| Formula | System | Functional | Remark | Harmonic frequency [cm^-1] |
|---|---|---|---|---|
| SiO2(101) (α-cristobalite, 4.9 single silanols/nm²) | band of the symmetric Ge-O stretch of OH bonded to Ge (one mode per cell) at the reacting site before the step Ge-O-H* + HfCl4 → Ge-O-HfCl3* + HCl (earlier: GeCl4 binds at O-H and loses Cl as HCl, then H2O replaces the grafted group's Cl with OH, releasing HCl (three times)), 1.6 nm² per periodic cell | rev-vdW-DF2 | such values missed their lab check in r2SCAN+rVV10; less sure, as it couples to atoms that were held | 666 |